bixbyite In2O3 (Ia-3, No. 206), P_O
functional: hybrid DFT (HSE06)
shortest P–O bond length, q = +5: 1.58 Å
P off-site displacement, q = +5: 1.52 Å
shortest P–O bond length, q = +3: 1.62 Å
P off-site displacement, q = +3: 1.77 Å
shortest P–O bond length, q = +1: 1.68 Å
P off-site displacement, q = +1: 0.97 Å

V_O + N near the interface of a-Al2O3 on a-In3GaZn2O8, depth in a-In3GaZn2O8 = 6.7 Å, relative to interface 2
functional: hybrid DFT (HSE06)
remark: one site in one model; this method missed its lab check
isotropic N-14 hyperfine coupling constant of the atom with the largest spin density, charge state +4: 47.4 MHz

orthorhombic RhTaP (Pnma, No. 62), r2SCAN-relaxed structure, b < a < c
functional: DFT-PBEsol
resistivity–mean free path product for transport along a, constant-λ approximation: 16.4 ×10⁻¹⁶ Ω m²
ρ₀λ product along b (constant mean free path approximation): 15.0 ×10⁻¹⁶ Ω m²
ρ₀λ product along c (constant mean free path approximation): 14.9 ×10⁻¹⁶ Ω m²
ratio λ/⟨σ⟩ of mean free path to direction-averaged conductivity (constant λ): 15.4 ×10⁻¹⁶ Ω m²

wurtzite AlN alloyed with Zn and Si at 16.7% and 16.7% of the cation sites, respectively, (0001) growth plane, +2% biaxial strain, disorder represented by a single quasi-random Al32Zn8Si8N48 supercell
functional: DFT-PBEsol
remark: not checked against measurements
static relative permittivity εr normal to c at constant strain: 9.61
ε∥(0) for E ∥ c at fixed strain: 10.77

Si–Si bond rupture in aqueous medium with OH⁻ as the etching species (silicon represented by the cluster SiF3–SiH3), associative attack at 1 molar etchant, with 3 more water molecules included explicitly
functional: DLPNO-CCSD(T)/CBS//B3LYP-D4 plus ωB97M-V/SMD solvation
remark: this method missed its lab check
G(product complex) − G(separated reactants) at 25 °C: -181.4 kJ mol⁻¹

gaseous YS, name: yttrium monosulfide
functional: ωB97M-V//ωB97X-D3(BJ)
remark: not checked against measurements
ionisation energy (vertical): 6.27 eV
adiabatic ionisation energy: 6.24 eV
vertical EA: 1.65 eV
adiabatic electron affinity EA_ad: 1.72 eV
vertical photodetachment energy of the anion: 1.74 eV

the reaction Ru(tmm)(CO)2* → Ru(CO)2* + tmm* on Ru/Si-terminated CsCl-type RuSi(110), tmm: trimethylenemethane
functional: rev-vdW-DF2
remark: this method puts whole depositions too far uphill
ΔrE for separately adsorbed species: 0.18 eV

monoclinic ZnGaInO4 (P2/m, No. 10), O_i-Al_Ga associate, Ga and Zn ordered in rows, charge +1, spin 1/2, about Cs symmetry, nucleus: O with 1 O at 1.31 Å, 1 Al at 1.95 Å and 1 In at 2.36 Å, part of the defect and with the most spin
functional: hybrid DFT (HSE06)
¹⁷O HFC principal value Aii (lowest in magnitude): 41.1 MHz
principal component of A(¹⁷O) with the second-largest magnitude: 43.8 MHz
oxygen-17 hyperfine interaction tensor eigenvalue farthest from zero: -210 MHz
A_iso^core(¹⁷O): 69.5 MHz

TaN(001)/a-HfO2/TaN(001) stack with an interstitial O, interface 2, 1.9 Å from the electrode's surface plane, 8.0×10¹³ /cm²
functional: DFT-PBEsol
remark: one site in one model
number of electrons transferred from the defect to the electrode (Bader): -1.04
QTAIM atomic charge of O: -1.27 e

gas-phase dissociation Al(allyl)Me2 → Al(allyl)Me + CH3
functional: ωB97M-V//ωB97X-D3(BJ)
remark: not checked against measurements
BDE at 0 K: 3.51 eV

VSi2 (P6222), (10-13) surface, outer planes as cut: Si/V2/Si/Si2 at depths of 0.0/0.3/0.7/1.0 Å
functional: RPBE//rev-vdW-DF2
remark: not checked against measurements
specific surface energy (at mid-range chemical potentials): 2.45 J/m2

gaseous NiHCl, name: chlorohydridonickel
functional: r²SCAN-D4//ωB97X-D3(BJ)
remark: not checked against measurements
ionisation energy (vertical): 10.73 eV
adiabatic ionization energy (rearranged cation): 8.84 eV
vertical EA: 2.18 eV
adiabatic electron affinity EA_ad: 2.34 eV
vertical photodetachment energy of the anion: 2.55 eV